[ωB97M-V/SMD//B3LYP-D4 with 12 explicit outer waters] aqueous C4H6O6, singlet, protonated at alcohol O ×2 and carboxyl O ×2; ligand, in any protonation state: L-tartrate: mean total intrinsic atomic orbital charge on the outer waters = 0.11 e
[rev-vdW-DF2] Ti(C2H5)Br3 adsorbed on Al-terminated γ-TiAl(110) (remark: this method missed its lab check): formation energy (against Ti(s), HBr(g), CH4(g) and H2(g)) = -4.61 eV
[RPBE//rev-vdW-DF2] the reaction H2* → 2 H* on Al/Ni-terminated NiAl(110) precovered with 8.5 O per nm², 0.94 nm² cell: activation barrier from the adsorbed reactant = 0.52 eV, reverse activation barrier from the separately adsorbed products = 0.22 eV, energy of the transition state relative to the gas-phase reactant = 0.54 eV, energy of the transition state less that on the clean surface, both relative to the gas = 0.16 eV
[a collision-limit estimate on PBE0-D3(BJ)] gas-phase reaction AlF3(OMe2) → AlF3 + Me2O (remark: not checked against measurements): log10 of an upper bound on the high-pressure rate constant in s⁻¹ (200 °C) = 1.7, log10 of an upper bound on the high-pressure rate constant in s⁻¹ (300 °C) = 4.5, log10 of an upper bound on the high-pressure rate constant in s⁻¹ (400 °C) = 6.4